DFT results

formula, space group, method, result
Nb5 Pd1 Rh6, "Immm, orthorhombic", DFT-r2SCAN, NN Nb–Rh separation 2.71 Å; NN Rh–Pd separation 2.75 Å; nearest-neighbour spacing d(Nb–Nb) 2.76 Å
RbNaNpF6, P-31c, r2SCAN+U, E_VBM − E_VBM(opposite spin) 2.71 eV; E_CBM(opposite spin) − E_CBM 0.25 eV
La2Mg4NiPt, Amm2, DFT-r2SCAN, volume 23 Å^3/atom
Hg1 I2 Y2, "R-3m, rhombohedral", DFT-HSE06, calculated band-gap energy 0.0 eV
Mg4MnSe5, I-4, r2SCAN+rVV10, magnitude of the Mn quadrupole coupling constant 0.221 MHz; max. NQR freq. (Mn) 0.066 MHz
Au3 Mg1, "P6_3/mmc, hexagonal", DFT-r2SCAN, colour parameter L* 91; redness (a*) -2; b* (CIELAB color) 19; chroma in the CIE L*a*b* colour space 19
B2 Ga1 Nb2 Ru5, "P4/mbm, tetragonal", DFT-r2SCAN, shear elastic modulus 146 GPa; Young's modulus of elasticity 373 GPa; ν 0.28; calculated density 10.2 g/cm³; hydrostatic bulk modulus 278 GPa; elastic anisotropy index Aᵁ 0.02
EuNb2V2O11, R-3m, DFT-r2SCAN, Eu 5d PDOS at EF (states/eV/Eu atom) 0.014; Eu 4f PDOS at EF (states/eV/Eu atom) 5.02; Nb 4d PDOS at EF (states/eV/Nb atom) 0.90; V 3d PDOS at EF (states/eV/V atom) 0.32; O 2p PDOS at EF (states/eV/O atom) 0.032